HSE06 hybrid DFT predicts that Ba2Ag2TeSF2 [P4mm] has a calculated band gap of 2.25 eV.
r²SCAN+rVV10 predicts that Cs<sub>4</sub>TlCl<sub>6</sub> [R-3, #148] has a calculated band gap of 1.30 eV.
r2SCAN meta-GGA predicts that Ba<sub>6</sub>AgIn<sub>5</sub> [Cmmm, #65] has a calculated band gap of 0.00 eV.
HSE06 hybrid DFT gives ordered BaMgGe<sub>0.5</sub>Si<sub>0.5</sub> [P-6m2, #187] a calculated band gap of 0.27 eV.
HSE06 hybrid DFT predicts that C20H30MnN16O4S2 [P-1] has a calculated band gap of 2.95 eV.
HSE06 hybrid DFT predicts that CsFe2P5O16 [Pc] has a calculated band gap of 4.15 eV.
r²SCAN+rVV10 predicts that Pb<sub>2</sub>HfS<sub>4</sub> [Pbam, #55] has a calculated band gap of 1.42 eV.
HSE06 hybrid DFT predicts that AlCrNbO<sub>6</sub> [P4<sub>2</sub>nm, #102] has a calculated band gap of 1.65 eV.
HSE06 hybrid DFT gives Ag<sub>6</sub>Cu<sub>6</sub>Sb<sub>4</sub>TeSe<sub>12</sub> [I-43m, #217] a calculated band gap of 0.00 eV.
r2SCAN meta-GGA gives Sr<sub>2</sub>Ni<sub>9</sub>Ge [Cmmm, #65] a calculated band gap of 0.00 eV.
r²SCAN+rVV10 predicts that Rb<sub>4</sub>MnS<sub>4</sub> [P4<sub>2</sub>/nmc, #137] has a calculated band gap of 0.00 eV.
r²SCAN+rVV10 predicts that Ag<sub>2</sub>SiTe<sub>3</sub> [Imm2, #44] has a calculated band gap of 0.00 eV.
HSE06 hybrid DFT predicts that AsTe [C2, #5] has a calculated band gap of 1.11 eV.
r2SCAN meta-GGA predicts that Ti<sub>2</sub>InN [R-3m, #166] has a calculated band gap of 0.00 eV. When Ti2InN (Cr2AlC type, P63/mmc) is measured, the band gap is 0 eV (a metal, no gap).
HSE06 hybrid DFT gives UPb2SrS6 [R3] a calculated band gap of 2.03 eV.
HSE06 hybrid DFT gives Ba<sub>4</sub>P<sub>2</sub>O [Cmce, #64] a calculated band gap of 1.59 eV.
HSE06 hybrid DFT predicts that C<sub>7</sub>H<sub>16</sub>B<sub>9</sub>N [Cc, #9] has a calculated band gap of 3.45 eV.
HSE06 hybrid DFT predicts that TiNiTeO6 [P-31c] has a calculated band gap of 3.87 eV.
HSE06 hybrid DFT predicts that CePu<sub>2</sub>PN<sub>5</sub> [I4/mcm, #140] has a calculated band gap of 0.59 eV.
HSE06 hybrid DFT gives orthorhombic Cr<sub>2</sub>Mo<sub>3</sub>O<sub>12</sub> a calculated band gap of 4.18 eV.
HSE06 hybrid DFT gives K2BaThS4 [P2/m] a calculated band gap of 3.18 eV.
HSE06 hybrid DFT predicts that LaCsSiSe4 [P21] has a calculated band gap of 3.14 eV.
r²SCAN+rVV10 gives Y<sub>2</sub>SiCl<sub>2</sub> [R-3m, #166] a calculated band gap of 0.11 eV.
r2SCAN meta-GGA predicts that Ca<sub>2</sub>Au<sub>7</sub>Al<sub>3</sub> [P2/m, #10] has a calculated band gap of 0.00 eV.